DFT results

Within PBEsol, rhombohedral Ga2Al5P4As3 (R3m, no. 160) is found to have a mean electron mass of 0.33 m_e.
Within r2SCAN, tetragonal Cr2Ni3 (I4/mmm, no. 139) (on the lattice of Cr2Rh3) is found to have a density of states within about 0.2 eV of the Fermi level of 1.467 states/eV per atom.